First-principles data

PBEsol with spin–orbit coupling predicts that Ca2Ir2Cu in Immm, #71 has a resistivity ρa at room temperature of 33 uOhm cm, a 300 K resistivity in the b direction of 6.1 uOhm cm and a c-axis resistivity at room temperature of 74 uOhm cm.